{"formula": "α-cristobalite SiO₂(101) surface with 4.9 single silanol groups/nm²", "case": "reaction O-H* + ZnMe2 → O-ZnMe* + CH4 (first ligand exchange), cell area 1.63 nm²", "xc": "transition-state theory on rev-vdW-DF2//r²SCAN+rVV10", "remark": "r2SCAN+rVV10 missed its lab check on barriers", "log10 of the rate constant of crossing the barrier in s⁻¹ (from the adsorbed state, 300 °C)": 7.9, "log10 of the rate constant of crossing the barrier in s⁻¹ (from the adsorbed state, 400 °C)": 8.5}
{"formula": "yttrium interstitial in amorphous TiO₂", "case": "electron chemical potential at midgap", "xc": "DFT-r2SCAN", "remark": "not checked against measurements; a learned potential made the glass", "most stable charge state [e]": 3}
{"formula": "adsorbate-free MgO(100)", "case": "ordered monolayer of the alcohol C8H18O (R-OH → RO* + H*, R = octyl, H* on a surface anion), grafting density 4.55 molecules/nm², 2 per simulation cell", "xc": "optB88-vdW on rev-vdW-DF2 geometries", "remark": "this kind of calculation missed its lab check; such changes were mostly too negative; protons moved, so the layer isn't quite the equation's product", "change in work function on coating (the step in the vacuum level, with no band bending) [eV]": 0.03}
{"formula": "HZO", "sg": "Pc", "case": "Hf-site Sc, net magnetization 2 μB (q = +1), 1 μB (q = 0)", "xc": "DFT-r2SCAN", "remark": "the same atoms are lower as another defect; one charge would lose its carrier to a band; such energies were too low in their lab check", "vertical emission energy if radiative (electron capture at charge +1) [eV]": 3.73}